1. SmNiBi2 (No. 129): DFT (r2SCAN) atomic volume 25 Å^3/atom